First-principles data

* ordered Al₀.₅In₀.₅GaO₃ [P3̄m1, no. 164]: HSEsol calculated direct band gap 3.882 eV
* BiSnCuAu [P3m1, no. 156]: PET-OMat-S (machine-learned potential) heat of formation -0.04 eV/atom
* PdCo₂RuSi₈ [Pmmm, no. 47], at a pressure of 8 GPa: PBEsol mean atomic volume 13.2 A^3/atom
* magnesium metastannate [R3c, no. 161]: PET-OMat-S (machine-learned potential) frequency of the lowest Γ-point optical mode (negative values denote imaginary frequencies) 176.4 cm-1
* ordered HfSn₀.₅Si₀.₅O₄ [I4̄m2, no. 119]: PBEsol (remark: doubtful) hole conductivity effective mass (directional harmonic mean) 3.811 m₀
* SnGeSe2 [Pmc21], +2% uniaxial strain along [100], other dimensions held: HSE06@PBE calculated VBM–CBM gap 1.13 eV
* In₂Au₃Pd₂Si₃ [P2/m, no. 10]: PET-OMat-S (machine-learned potential) heat of formation -0.15 eV/atom
* Pb2P2S7 [C2], -1% uniaxial strain along [001]: PBE (remark: doubtful: it relaxed to a cell whose proportions differ from the given one's by over 8%) mean atomic volume 27.5 A^3/atom
* GaAgRe₂ [P4/mmm, no. 123], at a pressure of 2 GPa: r2SCAN change in cell volume -0.883 %
* TiRbCsBr₃I₃ [C2, no. 5]: PET-OMAD-S (machine-learned potential) bulk modulus B 11 GPa
* Mo₃NaSe₃ [P6₃/m, no. 176], (112̄0)-plane biaxial strain: -0.5%: SevenNet-0 (machine-learned potential) E(ε) − E(0) 0.335 meV atom⁻¹, average in-plane stress (tensile positive) -0.503 GPa
* Co9Cu5 [P3m1]: EAM (force field) (remark: without LO-TO splitting) ω_max(Γ) 306 cm-1